Computed values

Crystal	System	Functional	Remark	Result
clean (110) facet of W	reaction MoOCl4 → MoOCl3* + Cl* at a full inhibitor layer of aniline (bound by aniline → C6H6N* + ½ H2; 2.0 per nm²), less one molecule per cell,, 1.48 nm² cell	r2SCAN+rVV10	-	d_TS(Mo–Cl), reacting atoms 3.26 Å; d_TS(Mo–W), reacting atoms 2.58 Å; d_TS(Cl–W), reacting atoms 4.10 Å
clean (110) facet of Mo	reaction MoCl5 → MoCl4* + Cl* at a full inhibitor layer of isopropanol (bound by iPrOH → C3H7O* + ½ H2; 3.9 per nm²), 1.54 nm² cell	r2SCAN+rVV10	other bonds change too; the inhibitors move aside, over an unknown barrier	smaller reactive Mo-Cl separation at the transition state 3.11 Å; TS Mo···Cl distance, longer reacting contact 3.61 Å; d(Mo–Mo) of the reacting atoms at the TS 2.64 Å
clean TiN(100) surface	reaction MoO2Cl2 → MoO2Cl* + Cl* at a full inhibitor layer of trichloro(propyl)silane (bound by Si(nPr)Cl3 → SiC3H7Cl2* + Cl*; 1.7 per nm²), less one molecule per cell,, 1.78 nm² cell	r2SCAN+rVV10	its electronic state is in doubt	d_TS(Mo–Cl), reacting atoms 4.08 Å; d_TS(Cl–Ti), reacting atoms 2.50 Å
clean (111) facet of Pt	reaction MoO2Cl2 → MoO2Cl* + Cl* at a full inhibitor layer of aniline (bound by aniline → aniline*; 1.8 per nm²), less one molecule per cell,, 1.67 nm² cell	r2SCAN+rVV10	-	d_TS(Mo–Cl), reacting atoms 3.56 Å; d_TS(Mo–Pt), reacting atoms 2.45 Å; d_TS(Cl–Pt), reacting atoms 3.22 Å